First-principles data

Task: estimate the PBEsol ΔSCF on r2SCAN+rVV10 geometries result for a Cl atom (in Cl3W; bonded to W, and to W of the surface) of reacted WCl5 (split into Cl3W (on W) and 2 × Cl (on W)) on bare W(110) slab (surface coverage 0.88 nm⁻²) (remark: not checked against measurements; other products may be lower).
Answer: core-level Cl 2p3/2 binding-energy shift (relative to Cl bonded to H in gaseous HCl, after adding the adsorbate-free surface's work function) -3.33 eV

Task: estimate the RPBE ΔSCF on r2SCAN+rVV10 geometries result for a Cl atom (bonded to 3 Mo of the surface; one of 3 alike) of reacted SiCl4 (split into ClSi (on Mo) and 3 × Cl (on Mo)) on bare Mo(110) slab (surface coverage 0.89 nm⁻²) (remark: not checked against measurements; other products may be lower).
Answer: core-level Cl 2p3/2 binding-energy shift (relative to Cl bonded to Si in gaseous SiCl4, after adding the adsorbate-free surface's work function) -2.84 eV

Q: What does r2SCAN ΔSCF on r2SCAN+rVV10 geometries give for a Cl atom (bonded to 3 Ru of the surface) of reacted MoOCl4 (split into Cl3MoO (on O and Ru) and Cl (on Ru)) on (2×2)-O/Ru(0001) (0.25 ML, hcp hollow) (surface coverage 0.99 nm⁻²) (remark: not checked against measurements; other products may be lower)?
A: The core-level Cl 2p3/2 binding-energy shift (relative to Cl bonded to Mo in gaseous MoOCl4, after adding the adsorbate-free surface's work function) is -2.17 eV, the initial-state part of the Cl 2p3/2 shift (relative to Cl bonded to Mo in gaseous MoOCl4, after adding the adsorbate-free surface's work function) is 0.44 eV and the final-state (screening) part of the Cl 2p3/2 shift (relative to Cl bonded to Mo in gaseous MoOCl4, after adding the adsorbate-free surface's work function) is -2.61 eV.

Q: What does HSE06 ΔSCF on r2SCAN+rVV10 geometries give for a Cl atom (in ClMoO2; bonded to Mo) of reacted MoO2Cl2 (split into ClMoO2 (on O) and Cl (on Ga)) on OH-terminated amorphous InGaZnO4 (6.9 OH nm⁻²) (surface coverage 0.86 nm⁻²) (remark: not checked against measurements; one small patch, and a learned potential made the glass; the surface is metastable, as it has a lower form; other products may be lower)?
A: The core-level Cl 2p3/2 binding-energy shift (relative to Cl bonded to Mo in gaseous MoO2Cl2) is -1.97 eV.

Q: What does HSE06 ΔSCF on r2SCAN+rVV10 geometries give for a Cl atom (bonded to Al, and to Hf of the surface; one of 2 alike) of intact adsorbed AlCl3 on hydroxylated monoclinic HfO2(-111) surface (2.3 terminal OH/nm², 2.3 bridging OH/nm²) (surface coverage 0.76 nm⁻²) (remark: not checked against measurements)?
A: The core-level Cl 2p3/2 binding-energy shift (relative to Cl bonded to Al in gaseous AlCl3) is -2.61 eV.

Q: What does RPBE ΔSCF on r2SCAN+rVV10 geometries give for a Cl atom (bonded to Mo, and to Ru of the surface) of intact adsorbed MoOCl4 on clean RuAl(110) (surface coverage 1.00 nm⁻²) (remark: not checked against measurements; at best metastable, as a reacted form is lower)?
A: The core-level Cl 2p3/2 binding-energy shift (relative to Cl bonded to Mo in gaseous MoOCl4, after adding the adsorbate-free surface's work function) is -2.73 eV.

Q: What does r2SCAN ΔSCF on r2SCAN+rVV10 geometries give for a Cl atom (in ClH2Si; bonded to Si; accepting an H bond from O) of the adsorbed product of the step O-H* + SiH2Cl2 → O-SiH2Cl* + HCl on hydroxylated α-Al2O3(0001), with 15.3 bridging OH per nm² (coverage 0.73 per nm²) (remark: not checked against measurements; the product may have lower forms)?
A: The core-level Cl 2p3/2 binding-energy shift (relative to Cl bonded to Si in gaseous SiH2Cl2) is -2.17 eV, the initial-state part of the Cl 2p3/2 shift (relative to Cl bonded to Si in gaseous SiH2Cl2) is -1.15 eV and the final-state (screening) part of the Cl 2p3/2 shift (relative to Cl bonded to Si in gaseous SiH2Cl2) is -1.02 eV.

Q: What does HSE06 ΔSCF on r2SCAN+rVV10 geometries give for a Cl atom (in ClH2Si; bonded to Si, and to Al of the surface) of reacted SiH2Cl2 (split into ClH2Si (on Al and N) and Cl (on Al)) on clean AlN(10-10) (surface coverage 1.08 nm⁻²) (remark: not checked against measurements; other products may be lower)?
A: The core-level Cl 2p3/2 binding-energy shift (relative to Cl bonded to Si in gaseous SiH2Cl2) is -1.47 eV.

Task: estimate the RPBE ΔSCF on r2SCAN+rVV10 geometries result for a Cl atom (in ClMoO2; bonded to Mo) of reacted MoO2Cl2 (split into ClMoO2 (on Cu) and Cl (on Cu)) on bare Cu(100) (coverage 0.99 per nm²) (remark: not checked against measurements; other products may be lower).
Answer: core-level Cl 2p3/2 binding-energy shift (relative to Cl bonded to Mo in gaseous MoO2Cl2, after adding the adsorbate-free surface's work function) -3.40 eV

Q: What does PBEsol ΔSCF on r2SCAN+rVV10 geometries give for a Cl atom (bonded to Si of the surface) of reacted SiCl2 (split into ClSi (on Si) and Cl (on Si)) on bare Si(100) p(2×2) surface with tilted dimers (surface coverage 0.85 nm⁻²) (remark: not checked against measurements; other products may be lower)?
A: The core-level Cl 2p3/2 binding-energy shift (relative to Cl bonded to Si in gaseous SiCl2) is -2.18 eV.

Task: estimate the RPBE ΔSCF on r2SCAN+rVV10 geometries result for a Cl atom (bonded to 3 Ir of the surface) of the adsorbed product of the step HfCl4 → HfCl3* + Cl* on bare Ir(111) slab (surface coverage 0.98 nm⁻²) (remark: not checked against measurements; the product may have lower forms).
Answer: core-level Cl 2p3/2 binding-energy shift (relative to Cl bonded to Hf in gaseous HfCl4, after adding the adsorbate-free surface's work function) -1.85 eV

Q: What does r2SCAN ΔSCF on r2SCAN+rVV10 geometries give for a Cl atom (in Cl4W; bonded to W; one of 2 alike) of reacted WCl6 (split into Cl4W (on Ni and Si) and 2 × Cl (on Si)) on pristine (010) facet of Pnma NiSi (smallest lattice constant b) (surface coverage 0.89 nm⁻²) (remark: not checked against measurements; the thin slab distorts; the surface is metastable, as it has a lower form; other products may be lower)?
A: The core-level Cl 2p3/2 binding-energy shift (relative to Cl bonded to W in gaseous WCl6, after adding the adsorbate-free surface's work function) is -3.00 eV, the initial-state part of the Cl 2p3/2 shift (relative to Cl bonded to W in gaseous WCl6, after adding the adsorbate-free surface's work function) is -0.93 eV and the final-state (screening) part of the Cl 2p3/2 shift (relative to Cl bonded to W in gaseous WCl6, after adding the adsorbate-free surface's work function) is -2.07 eV.

Q: What does PBEsol ΔSCF on r2SCAN+rVV10 geometries give for a Cl atom (bonded to Si, and to Si of the surface; Cl-Si 2.20 Å, Cl-surface Si 2.26 Å; one of 2 alike) of intact adsorbed SiCl4 on bare (0001) β-Si3N4 (surface coverage 0.67 nm⁻²) (remark: not checked against measurements; the surface is metastable, as it has a lower form; at best metastable, as a reacted form is lower)?
A: The core-level Cl 2p3/2 binding-energy shift (relative to Cl bonded to Si in gaseous SiCl4) is -0.15 eV.

Task: estimate the r2SCAN ΔSCF on r2SCAN+rVV10 geometries result for a Cl atom (bonded to 3 Pd of the surface) of the adsorbed product of the step MoO2Cl2 → MoO2Cl* + Cl* on bare Pd(111) slab (surface coverage 0.95 nm⁻²) (remark: not checked against measurements; the product may have lower forms).
Answer: core-level Cl 2p3/2 binding-energy shift (relative to Cl bonded to Mo in gaseous MoO2Cl2, after adding the adsorbate-free surface's work function) -3.31 eV, initial-state part of the Cl 2p3/2 shift (relative to Cl bonded to Mo in gaseous MoO2Cl2, after adding the adsorbate-free surface's work function) -0.06 eV and final-state (screening) part of the Cl 2p3/2 shift (relative to Cl bonded to Mo in gaseous MoO2Cl2, after adding the adsorbate-free surface's work function) -3.25 eV

Q: What does HSE06 ΔSCF on r2SCAN+rVV10 geometries give for a Cl atom (in ClMoO2; bonded to Mo) of the adsorbed product of the step MoO2Cl2 → MoO2Cl* + Cl* on clean GaAs(110) (surface coverage 0.74 nm⁻²) (remark: not checked against measurements; the product may have lower forms; less sure, as electrons probably drifted into a level that the hole pulls down)?
A: The core-level Cl 2p3/2 binding-energy shift (relative to Cl bonded to Mo in gaseous MoO2Cl2) is -2.22 eV.

Q: What does PBEsol ΔSCF on r2SCAN+rVV10 geometries give for a Cl atom (in C2H5Cl3Ta; bonded to Ta; accepting an H bond from O; one of 3 alike) of the adsorbed product of the step O-TaCl4* + BEt3 → O-TaEtCl3* + BEt2Cl (earlier: TaCl5 binds at O-H and loses Cl as HCl) on (101) surface of α-cristobalite SiO2 with a single-silanol density of 4.9 nm⁻² (surface coverage 0.61 nm⁻²) (remark: not checked against measurements; the product may have lower forms)?
A: The core-level Cl 2p3/2 binding-energy shift (relative to Cl bonded to Ta in gaseous TaCl5, the mean over its unlike such atoms) is -1.03 eV.